First-principles data

Q: What does DFT (PBEsol) give for Bi$_2$ClS$_4$Sc (#12)?
A: The mean separation ⟨d⟩ between sulfur and its 3 closest neighbors is 2.630 Å.